DFT results

With r²SCAN on HSE06 geometries, we obtain for the Si self-interstitial in β-SiC (3C polytype, charge +3, spin 1/2, about C3v symmetry, nucleus: C with 4 Si at 1.82 to 1.90 Å, 3.65 Å from the atom with the most spin, mean of 3 alike) (remark: the cell is far too small for this state) a spin density integrated over the atom's Voronoi cell of 0.006 electrons.
With ωB97X-D3(BJ), we obtain for the gas-phase protolysis Ta(N(CH3)2)5 + HCOOH → Ta(N(CH3)2)4(HCOO) + HN(CH3)2 a reaction entropy ΔSr (298 K, 1 bar) of 9.8 J/(mol K) and a reaction zero-point energy change ΔE_ZPE of 3.4 kJ/mol.
With DD-RSH-CAM + a hydrogenic model with r²SCAN's band mass, we obtain for Cd on Al's site in In3AlAs4 (space group P-43m) (an ordered alloy) (remark: spin-orbit coupling matters here, and is left out; this method missed its lab check) a (0/1-) level relative to the valence band maximum of 0.04 eV and a (0/1-) level's depth below the conduction band minimum of 1.11 eV.
With r²SCAN+rVV10, we obtain for zinc-blende-type Al0.67Sc0.33N alloyed with Ca and Ti at cation fractions of 2.08% and 2.08%, respectively (stress-free, one quasi-random Al30Sc16TiCaN48 cell) a unit-cell volume per cation site of 23.60 Å^3.
With LAK on r²SCAN geometries, we obtain for an O atom (bonded to 3 In; to 4 In without the defect; 2.52 Å from the defect) at an O vacancy (charge 0; the missing O was bonded to 2 In, 1 Ga and 1 Zn; nearest metals Zn at 1.5 Å, Ga at 1.7 Å, In at 2.2 Å, In at 2.7 Å and In at 3.2 Å) in amorphous indium gallium zinc oxide with an atomic ratio of In:Ga:Zn = 3:2:1 (remark: such values missed their lab check; a learned potential made the glass) a nuclear quadrupole coupling constant C_Q of ¹⁷O of 3.90 MHz.
Calculations on randomly distributed Sn_Mo substitutional defects in cubic Mo (space group Im-3m) (6.0 per 100 lattice sites) with r²SCAN on PBEsol geometries yield an approx. Mo share of PDOS(EF) of 98 % and an approx. Sn share of PDOS(EF) of 2 %.
Calculations on the Ti–H complex (Ti_Hf–H_i) in m-HfO2 (net spin 1 μB at charge 0 and 0 μB at charge -1, in a metastable form at charge 0) with HISS (remark: one charge is never the lowest (negative U); a lower electronic state was found; one vibration describes it poorly; such values missed their lab check) yield a Huang–Rhys factor in charge state 0, starting from the geometry of charge state -1 of 37, an effective phonon energy at charge 0, 0/-1 configuration coordinate of 107 meV, a Huang–Rhys factor in charge state -1, starting from the geometry of charge state 0 of 26 and an effective phonon energy at charge -1, 0/-1 configuration coordinate of 86 meV.
Calculations on Si0.5Ge0.5(100)-p(2×2) buckled dimers + 1.6 O/nm² (adsorbed on the bare surface) (1.23 nm² cell) with r²SCAN+rVV10 (remark: a rebuilt layer, which a real surface needn't reach; one random arrangement of the alloy; this method missed its lab check on level shifts) yield a ΔV_vac relative to the unmodified surface, referenced to the bulk-like potential in the slab interior of 0.17 eV.
With LDA on r²SCAN+rVV10 geometries, we obtain for a free-standing (001) slab of monoclinic (P21/c) HfO2 with 6 cation layers (2×1 cell, bare, doped with 1 Ta for Hf and 1 N for O per 53 Å² cell, dopants in the second cation layer) (remark: the same calculation in r2SCAN+rVV10 missed its lab check) a Ta dopant segregation energy from the center of the film (negative favors segregation) of -0.102 eV per Ta.
With HISS, we obtain for B_C near the interface of SiO2 with the polar (0001) and (000-1) faces of 4H-SiC (6.4 Å into the 4H-SiC from interface 1, the Si face, (0001), of 4H-SiC against SiO2) (remark: one site in one model; the same calculation in HSE06 missed its lab check) a trap energy ET − EV for the +1/0 transition, with EV of 4H-SiC of 0.18 eV and a trap energy ET − EV for the 0/-1 transition, with EV of 4H-SiC of 0.84 eV.
Calculations on vacancy-mediated Sc diffusion in cubic Ni3Si (space group Pm-3m) (starting from Sc on Ni's site and a vacancy of Ni, whose lowest pair has Sc moved to Si's site) with r2SCAN meta-GGA (remark: this method missed its lab check; an upper bound) yield an extrinsic diffusion activation energy (fixed vacancy concentration) of 0.84 eV.
With r²SCAN with HSE06 band edges, we obtain for As on Zn's site in MgZn7Se8 (space group F-43m) (an ordered alloy, on the 4b site with 4 Se neighbours at a mean 2.47 Å) (remark: a charge may not be stable; the host's gap may be too narrow) a (2+/1+) level relative to the valence band maximum of 0.13 eV and a (2+/1+) level's depth below the conduction band minimum of 2.37 eV.
Calculations on the reaction SiH4* → SiH3* + H* on Si-terminated MnP-type RhSi(011) (axes b < a < c) precovered with 4.4 PF3 per nm² (1.58 nm² cell) with r²SCAN+rVV10//rev-vdW-DF2 (remark: the same calculation in rev-vdW-DF2 missed its lab check on clean surfaces' barriers; no saddle was found on the path; it binds differently on the clean surface; the top lies below the separated reactants or products) yield a gas-referenced peak energy of the proposed pathway relative to that on the bare surface of 0.02 eV.
With r²SCAN+rVV10, we obtain for monoclinic HfO2, space group P21/c, with Sc on 9.38% and V on 9.38% of cation sites (stress-free, one quasi-random Hf26Sc3V3O64 cell) (remark: not checked against measurements) a relative energy with respect to the ferroelectric Pca2_1 phase of -33.1 meV per formula unit.
Calculations on an O atom (bonded to 1 Ga and 3 Zn; 2.73 Å from the defect) at an O vacancy (charge 0; the missing O was bonded to 1 Ga and 2 Zn; nearest metals Zn at 1.6 Å, Zn at 1.6 Å, Ga at 2.4 Å, Zn at 2.7 Å and Zn at 2.8 Å) in a-Ga-Zn-O (cation ratio Ga:Zn = 1:5) with LAK on r²SCAN geometries (remark: such values missed their lab check; a learned potential made the glass) yield a nuclear quadrupole coupling constant C_Q of ¹⁷O of -2.84 MHz.
With r²SCAN+rVV10, we obtain for a top Hf atom (originally bonded to 6 F) carrying 2 PMe3 on amorphous HfOF2 (a-HfOF2) (1.39 nm² cell) (remark: a state may be metastable; one site of one small amorphous model) a QTAIM charge of the Hf atom of 2.69 e, a total Bader charge of the ligands of 0.42 e, an outward movement of the Hf atom of 0.25 Å, a minimum bond length of the Hf atom to the surface of 2.07 Å and a number of surface bonds retained by the Hf atom of 5.
With LAK ΔSCF on r²SCAN geometries, we obtain for a Ga atom (neighbours O at 1.88, 1.91, 1.95, 1.98 and 2.03 Å; nearest metal In at 3.05 Å; 2.95 Å from the defect) at interstitial H (charge +1; as a hydroxyl; nearest metals Ga at 2.4 Å, Ga at 2.5 Å, Ga at 2.9 Å, In at 3.0 Å and Ga at 3.1 Å) in a-In-Ga-O (cation ratio In:Ga = 1:5) (remark: not checked against measurements; a learned potential made the glass; includes a lasting rearrangement of the glass; without the cell's charged background, about 0.2 eV higher per unit of positive charge) a Ga 2p core-level binding energy shift relative to the Ga average in the defect-free film of -0.29 eV.
With r²SCAN ΔSCF on r²SCAN+rVV10 geometries, we obtain for a Cl atom (in AlCl; bonded to Al) of the adsorbed product of the step O-H* + O-AlMeCl* → (O)2AlCl* + CH4 (earlier: AlMe2Cl monomer binds at O-H and loses Me as CH4) on hydroxylated (0001) surface of hexagonal La2O3 with 10.0 OH groups per nm² (coverage 0.83 per nm²) (remark: its lab check passed, but had no case like this; one of several forms of this termination; the surface is metastable, as it has a lower form; the product may have lower forms; a little less sure, as it converged slowly) an EB(Cl 2p3/2) (adsorbate-free surface E_vac = 0, calibrated to one experimental line) of 202.57 eV.
With optB88-vdW//rev-vdW-DF2, we obtain for Si3H8* → SiH3SiH2* + SiH3* on Si-terminated TaSi2(10-12) with 3.9 N(CH3)2 nm⁻² preadsorbed (1.53 nm² cell) (remark: the same calculation in rev-vdW-DF2 missed its lab check on clean surfaces' barriers; an adsorbed state may be short-lived; it may split as it lands; the surface itself rearranges; the layer rearranges into a higher form than its reference, and a lower one may exist; only an estimate, as no saddle converged) an activation barrier relative to the adsorbed reactant of 1.50 eV.
With r2SCAN meta-GGA, we obtain for a Ga atom (neighbours O at 1.81, 1.87 and 1.90 Å; H at 1.59 Å; nearest metal Ga at 3.12 Å; 1.59 Å from the defect) at an O vacancy holding one H (charge +1; as H on metal; the missing O was bonded to 3 Ga; nearest metals Ga at 2.0 Å, Ga at 2.0 Å, Ga at 2.2 Å, Ga at 3.1 Å and Ga at 3.3 Å) in am-Ga2O3 (remark: such values missed their lab check; a learned potential made the glass) a ⁷¹Ga quadrupolar coupling constant C_Q of -16.6 MHz and an asymmetry parameter of the nuclear quadrupole interaction of 0.85.
Calculations on the gas-phase dissociative electron attachment e⁻ + SbH(iPr)2 → Sb(iPr)2⁻ + H with ωB97M-V//ωB97X-D3(BJ) (remark: not checked against measurements) yield a thermochemical onset at 0 K of 1.75 eV.
Calculations on an ordered monolayer of the silanetriol C7H10O3Si (O-H* + R-Si(OH)3 → O-Si(OH)2R* + H2O, R = benzyl) on silanol-terminated alpha-quartz SiO2(0001) (9.7 OH nm⁻², all geminal) (4.87 molecules per nm², 2 per cell) with rev-vdW-DF2 (remark: this kind of calculation missed its lab check; such changes were mostly too negative; the silanes aren't cross-linked; includes a rearrangement of the surface) yield a WF shift vs. uncoated substrate (flat-band vacuum-level step) of -0.39 eV.
With RPBE on r²SCAN geometries, we obtain for Mg interstitial in a-Hf41Si11N48 (relaxed from the largest voids, mean over sites) (remark: not checked against measurements; a learned potential made the glass) a solution energy relative to bulk Mg of 0.63 eV.
With PBEsol on HSE06 geometries, we obtain for the Y–H complex (Y_Ge–H_i) in α-quartz GeO2 (space group P3_121) (charge +1, spin 1/2, about C1 symmetry, nucleus: Y with 7 O at 2.01 to 3.03 Å, part of the defect, 3.03 Å from the atom with the most spin) (remark: a lower, rearranged state exists; the isotropic part lacks core polarization) a ⁸⁹Y Fermi contact coupling a_iso of 1.68 MHz and an axial component b of the ⁸⁹Y hyperfine tensor (where A∥ = a + 2b) of -0.04 MHz.
With rev-vdW-DF2//r²SCAN+rVV10, we obtain for the etch step *Y + *OH + HF(g) + H2O(g) → *Y-F + H2O(g) + H2O(g) (HF turning OH into H2O, with H2O as the proton's relay) on hydroxylated bixbyite Y2O3(111), with 3.1 bridging OH per nm² (1.94 nm² cell) (remark: not checked against measurements; a higher saddle may lie on the way; a lower path may exist) an overall barrier including desorption (largest rise from any state to a later one) of 1.67 eV.
Calculations on Mo on Sr's site in cubic SrTiO3 (space group Pm-3m) with HSE06 hybrid DFT yield a nearest-neighbour Mo–O distance, charge state +1 of 1.99 Å and an off-centre displacement of the Mo atom at charge +1 of 0.91 Å.
With rev-vdW-DF2, we obtain for F loss from NbF5* to give NbF4* and F* on the Si-terminated (10-12) facet of NbSi2 already carrying 7.8 Cl adatoms per nm² (1.53 nm² cell) (remark: this method missed its lab check on clean surfaces' barriers; the surface itself rearranges; the layer rearranges into a lower form than its reference; the layer has a lower arrangement that the search missed; counts from the reactant's rearranged layer) an activation barrier relative to the adsorbed reactant of 0.48 eV.
With RPBE//rev-vdW-DF2, we obtain for the reaction Ir(C2H4)2(acac)* → Ir(C2H4)2* + acac* on Ir(211) precovered with 6.6 CH3 per nm² (1.82 nm² cell, acac: acetylacetonate) (remark: the barrier may be far too high, as the path may not begin at the reactant's lowest pose; any barrier to entering the layer is left out; DFT didn't follow the whole path) an apparent activation barrier, referenced to the gas-phase reactant of 4.01 eV.
With optB88-vdW//rev-vdW-DF2, we obtain for the reaction NiCl2* → NiCl* + Cl* on Ni/Si-terminated NiSi(111) precovered with 5.2 I per nm² (1.16 nm² cell) (remark: the same calculation in rev-vdW-DF2 missed its lab check on clean surfaces' barriers; the barrier may be too high, as the path starts above the reactants' lowest state; the saddle has no imaginary mode on a rigid slab; the layer rearranges into a higher form than its reference, and a lower one may exist; any barrier to entering the layer is left out; the saddle is mainly another motion than the bond's breaking) an apparent activation barrier, referenced to the gas-phase reactant of -2.30 eV.
With optB88-vdW//rev-vdW-DF2, we obtain for the reaction MoI4* + SiH3* → MoI3* + SiH3I* on Mo/Si-terminated tetragonal MoSi2(110) (remark: this method puts whole depositions too far uphill) a reaction energy with each species adsorbed separately of 0.31 eV.
Calculations on a Zn atom (neighbours O at 1.93, 1.97, 2.23 and 2.35 Å; H at 1.66 Å; nearest metal Ga at 2.76 Å; 1.66 Å from the defect) at interstitial H (charge -1; as H on metal; nearest metals Zn at 1.7 Å, Ga at 1.8 Å, Zn at 2.6 Å, Ga at 2.7 Å and Zn at 2.7 Å) in amorphous Ga-Zn oxide (Ga:Zn = 1:1) with LAK ΔSCF on r²SCAN geometries (remark: not checked against measurements; a learned potential made the glass; usually not the lowest form at this charge; without the cell's charged background, about 0.2 eV higher per unit of positive charge) yield a Zn 2p core-level binding energy shift relative to the Zn average in the defect-free film of -0.12 eV.
With LAK on r²SCAN geometries, we obtain for an O atom (bonded to 3 In; 3.31 Å from the defect) at an O vacancy (charge +2; the missing O was bonded to 1 In and 2 Ga; nearest metals Ga at 2.6 Å, In at 2.7 Å, In at 2.9 Å, Ga at 2.9 Å and Ga at 3.5 Å) in a-In-Ga-O (cation ratio In:Ga = 2:1) (remark: such values missed their lab check; a learned potential made the glass; includes a lasting rearrangement of the glass) a nuclear quadrupole coupling constant C_Q of ¹⁷O of 4.77 MHz.